Calculated properties

LaPd3Pt2 in P6/mmm; r²SCAN; interband contribution to ε2 at 3 eV 12; interband contribution to ε2 at 5 eV 7.5
Ti2Mn2Fe2GeSi in P-4m2; r²SCAN; interband contribution to ε2 at 0.5 eV 38; interband contribution to ε2 at 0.75 eV 36; interband contribution to ε2 at 1 eV 25; interband contribution to ε2 at 1.25 eV 18; interband contribution to ε2 at 1.5 eV 18; interband contribution to ε2 at 2 eV 23
ZrPtSi2 in Cmcm; r²SCAN; interband contribution to ε2 at 0.5 eV 55; interband contribution to ε2 at 0.75 eV 45; interband contribution to ε2 at 1 eV 34; interband contribution to ε2 at 1.25 eV 31; interband contribution to ε2 at 1.5 eV 26; interband contribution to ε2 at 2 eV 23
V2MnRh in P4/mmm; r²SCAN; interband contribution to ε2 at 3 eV 18; interband contribution to ε2 at 5 eV 11
Y5SbSe4 in Immm; r2SCAN+rVV10; interband contribution to ε2 at 0.5 eV 26; interband contribution to ε2 at 0.75 eV 7.3; interband contribution to ε2 at 1 eV 3.6; interband contribution to ε2 at 1.25 eV 2.4; interband contribution to ε2 at 1.5 eV 2.0; interband contribution to ε2 at 2 eV 1.9
Ni2AuGa in P4/mmm; r²SCAN; interband contribution to ε2 at 0.5 eV 31; interband contribution to ε2 at 0.75 eV 48; interband contribution to ε2 at 1 eV 86; interband contribution to ε2 at 1.25 eV 69; interband contribution to ε2 at 1.5 eV 38; interband contribution to ε2 at 2 eV 20
Zr2NbPt in P4/mmm; r²SCAN; interband contribution to ε2 at 0.5 eV 81; interband contribution to ε2 at 0.75 eV 67; interband contribution to ε2 at 1 eV 49; interband contribution to ε2 at 1.25 eV 36; interband contribution to ε2 at 1.5 eV 29; interband contribution to ε2 at 2 eV 24
Na15Pb4 in I-43d; r²SCAN; interband contribution to ε2 at 3 eV 8.4; interband contribution to ε2 at 5 eV 1.8
BaAu4As3 in P4/mmm; r²SCAN; interband contribution to ε2 at 3 eV 10; interband contribution to ε2 at 5 eV 6.0
Ti5Sn3B in P63/mcm; r²SCAN; interband contribution to ε2 at 0.5 eV 45; interband contribution to ε2 at 0.75 eV 28; interband contribution to ε2 at 1 eV 29; interband contribution to ε2 at 1.25 eV 22; interband contribution to ε2 at 1.5 eV 22; interband contribution to ε2 at 2 eV 20
Sc2NiSn2 in C2/m; r²SCAN; interband contribution to ε2 at 0.5 eV 51; interband contribution to ε2 at 0.75 eV 31; interband contribution to ε2 at 1 eV 26; interband contribution to ε2 at 1.25 eV 20; interband contribution to ε2 at 1.5 eV 19; interband contribution to ε2 at 2 eV 16
SrPd2Sn2 in C2/m; r²SCAN; interband contribution to ε2 at 0.5 eV 34; interband contribution to ε2 at 0.75 eV 26; interband contribution to ε2 at 1 eV 23; interband contribution to ε2 at 1.25 eV 19; interband contribution to ε2 at 1.5 eV 19; interband contribution to ε2 at 2 eV 14
YZrIr2Ga4 in Amm2; r²SCAN; interband contribution to ε2 at 0.5 eV 63; interband contribution to ε2 at 0.75 eV 30; interband contribution to ε2 at 1 eV 25; interband contribution to ε2 at 1.25 eV 21; interband contribution to ε2 at 1.5 eV 22; interband contribution to ε2 at 2 eV 17
IrAl2 in Pnma; r²SCAN; interband contribution to ε2 at 0.5 eV 16; interband contribution to ε2 at 0.75 eV 11; interband contribution to ε2 at 1 eV 11; interband contribution to ε2 at 1.25 eV 11; interband contribution to ε2 at 1.5 eV 8.9; interband contribution to ε2 at 2 eV 10
SrPdCuAl5 in Imm2; r²SCAN; interband contribution to ε2 at 0.5 eV 26; interband contribution to ε2 at 0.75 eV 39; interband contribution to ε2 at 1 eV 25; interband contribution to ε2 at 1.25 eV 27; interband contribution to ε2 at 1.5 eV 21; interband contribution to ε2 at 2 eV 24
rock-salt ScAs in Fm-3m; r²SCAN; interband contribution to ε2 at 3 eV 12; interband contribution to ε2 at 5 eV 8.2
Mg2PtAl6 in P-3m1; r²SCAN; interband contribution to ε2 at 3 eV 18; interband contribution to ε2 at 5 eV 4.4
DyPt2Si in Pnma; r²SCAN; interband contribution to ε2 at 3 eV 13; interband contribution to ε2 at 5 eV 8.2
CaNi9Si2 in I41/amd; r²SCAN; interband contribution to ε2 at 3 eV 10; interband contribution to ε2 at 5 eV 5.8
Ba3Mg9Zn2 in Immm; r²SCAN; interband contribution to ε2 at 0.5 eV 88; interband contribution to ε2 at 0.75 eV 63; interband contribution to ε2 at 1 eV 39; interband contribution to ε2 at 1.25 eV 26; interband contribution to ε2 at 1.5 eV 21; interband contribution to ε2 at 2 eV 12
ScNi2RuB in P4/mmm; r²SCAN; interband contribution to ε2 at 0.5 eV 33; interband contribution to ε2 at 0.75 eV 42; interband contribution to ε2 at 1 eV 39; interband contribution to ε2 at 1.25 eV 34; interband contribution to ε2 at 1.5 eV 29; interband contribution to ε2 at 2 eV 32
LaMg14Al in P-6m2; r²SCAN; interband contribution to ε2 at 0.5 eV 167; interband contribution to ε2 at 0.75 eV 111; interband contribution to ε2 at 1 eV 78; interband contribution to ε2 at 1.25 eV 48; interband contribution to ε2 at 1.5 eV 34; interband contribution to ε2 at 2 eV 18
Ca2Ir4ZnSi3 in P-4m2; r²SCAN; interband contribution to ε2 at 3 eV 11; interband contribution to ε2 at 5 eV 5.7
CaAuIn4 in Pmma; r²SCAN; interband contribution to ε2 at 0.5 eV 127; interband contribution to ε2 at 0.75 eV 84; interband contribution to ε2 at 1 eV 56; interband contribution to ε2 at 1.25 eV 38; interband contribution to ε2 at 1.5 eV 31; interband contribution to ε2 at 2 eV 24